With r2SCAN, we obtain for the 11 non-hydroxyl O atoms (those within 4 Å of the defect) at interstitial H (charge -1; as a hydroxyl; nearest metals Zn at 2.3 Å, Zn at 2.6 Å, In at 2.9 Å, In at 3.0 Å and In at 3.3 Å) in amorphous InGaZnO4 with a low mass density of 5.24 g cm⁻³ (remark: not checked against measurements; a learned potential made the glass; metals trap two of the electrons, and in HSE06 such forms are almost never as stable as charge +1; without the cell's charged background, about 0.2 eV higher per unit of positive charge) a mean initial-state O 1s binding-energy shift (relative to the same atoms without the defect) of 0.02 eV.